r2SCAN with HSE06 band edges run on Zn2Ge2AsP3 (C2, monoclinic), vacant Ge site (remark: further charges may be stable) finished: trap level E_t − E_v (0/2−) = 1.49 eV, trap depth E_c − E_t (0/2−) = 0.31 eV, trap level E_t − E_v (2−/4−) = 1.63 eV, trap depth E_c − E_t (2−/4−) = 0.16 eV
DFT (r2SCAN) run on stannite Cu2MnSnS4(001) surface, terminated by a half layer of Cu, with 2 S beneath finished: mean of the two principal surface stresses (tension positive) = -0.1 N/m